Simulation summary

Mo(110) with adsorbed CH3CH
functional: RPBE//rev-vdW-DF2
remark: the same calculation in rev-vdW-DF2 missed its lab check
ΔE_form (ref. CH4(g) and H2(g)): 1.62 eV

interstitial O in amorphous In-Ga oxide (In:Ga = 2:1), mean over sites, Fermi level at the conduction band minimum, against ½O2
functional: DD-PBE0
remark: a learned potential made the glass; not checked against measurements, and a related check on crystals missed
formation energy in charge state 0: 0.99 eV
formation energy in charge state -2: -1.23 eV

CH3NH surface species on a TaSi2(10-12) slab with silicon termination
functional: rev-vdW-DF2
remark: this method missed its lab check
formation energy relative to CH4(g), NH3(g) and H2(g): -0.39 eV

O adatom on the Rh(111) surface with an initial O areal density of 5.1 nm⁻², lateral cell area: 1.57 nm²
functional: r²SCAN+rVV10//rev-vdW-DF2
remark: the same calculation in rev-vdW-DF2 missed its lab check on clean surfaces; the slab's lower magnetic state isn't used
ΔE_form (ref. H2O(g) and H2(g)): 0.70 eV